Ti5Te4 (I4/m), Hf substituting for Ti (7-fold site), 1 in 15
functional: TPSS
density of states within about 0.4 eV of the Fermi level: 0.883 states/eV per atom

FeB-type GeZr, Ga_{Ge} center, 1-in-16 replacement
functional: HSE06
density of states within about 0.4 eV of the Fermi level: 0.270 states/eV per atom

Au2Ba3P4Zn2 (P-3m1), Ga_{Zn} center, 1-in-8 replacement
functional: r²SCAN
lattice constant a: 4.331 Å
lattice constant c: 16.51 Å
mean distance from the doped site to its 4 nearest neighbours: 2.545 Å
change in volume per atom: 0.177 %

RaAg2SiSe4 (I222), (100) surface, 10.3 Å film
functional: MVS
remark: doubtful: the cells may differ in a second way, such as a distortion that only some of them made, so their differences needn't come from the stated change
electron affinity: 3.50 eV

Fe2Si (P-62m)
functional: r²SCAN
density of states within about 0.4 eV of the Fermi level: 0.449 states/eV per atom
spin polarisation near the Fermi level: -63.71 %
largest spin moment on one atom: 2.580 μB

CoCuSn4(101) (P4/mmm), film 7.2 angstroms in thickness
functional: HSE06
density of states within about 0.2 eV of the Fermi level: 0.354 states/eV per atom

ScSnY(101) (P4/nmm), film 7.7 angstroms in thickness
functional: BEEF-vdW
density of states within about 0.2 eV of the Fermi level: 1.636 states/eV per atom

BaMgO2(001) (Pnma), film 12.0 angstroms in thickness
functional: PBEsol
electron affinity: 1.94 eV